monoclinic TeSe2 (C2), atomically thin sheet, thickness of 3 layers
functional: rVV10
direction-averaged hole mass mh (harmonic mean): 0.289 m₀

monoclinic HfS3 (P21/m), gold substitutional on sulfur (site 1 of 3), substituted fraction x = 1/24
functional: r2SCAN+D3(BJ)
cell length a: 5.062 angstrom
b-axis length: 3.588 angstrom
lattice parameter c: 9.002 angstrom
average distance from the impurity site to its closest neighbour: 2.353 angstrom
ΔV_atom/V_atom: -0.708 %

orthorhombic Co2NiPt2 (Amm2)
functional: r2SCAN
Poisson's ratio (Hill): 0.327
isotropic aggregate VP: 4.858 km s⁻¹
polycrystalline transverse sound velocity: 2.462 km s⁻¹
Debye temperature ΘD from the average sound velocity: 351.2 K

Cu5Al, film, in (10-10) orientation,, thickness ≈ 8 Å, indexed as {11-20} in the underlying hexagonal cell, Co substituted for the outermost Cu
functional: SOGGA
theoretical Eg: 0.0 eV

Nb2In (P21/m)
functional: HSE06
theoretical Eg: 0.0 eV

trigonal CdHgTe2 (P3m1)
functional: r2SCAN
cell length a: 4.636 angstrom
lattice parameter c: 22.82 angstrom

tetragonal NbRu3Al2 (P4/mmm), neutral niobium vacancy, vs. pure elements, 24 atoms/cell
functional: PET-OMat-S (machine-learned potential)
E_form: 3.8 eV

monoclinic Sn3Si4 (C2/m)
functional: SCAN
density of states within about 0.4 eV of the Fermi energy: 0.037 states/eV per atom